Within PBEsol on HSE06 geometries, a Si dangling bond (backed by three Si) with added F (charge 0; at the interface; nearest its centre are F at 0.8 Å, Si at 0.8 Å and Si at 2.7 Å) in a stack of SiO2 on (001)-oriented Si (remark: atoms' shifts narrowly missed their lab check; one small model of the interface) is found to have an average initial-state O 1s BE shift due to the defect for the 2 atoms in the higher-valued of 2 groups 3.6 Å from its center of -0.01 eV, an initial-state contribution to the defect-induced Si 2p binding-energy shift ΔEB of an individual atom 3.7 Å from the defect center (algebraically lower of 2 distinct shifts at that distance) of -0.10 eV, a defect-induced initial-state Si 2p binding-energy shift for one atom 3.7 Å from the defect center (higher-valued of 2 site types at that distance) of 0.04 eV, a defect-induced initial-state O 1s core-level shift for one atom 3.8 Å from the defect center of -0.04 eV, a defect-induced initial-state Si 2p core-level shift for one atom 3.9 Å from the defect center of -0.07 eV and a defect-induced initial-state O 1s core-level shift for one atom 4.0 Å from the defect center of -0.03 eV.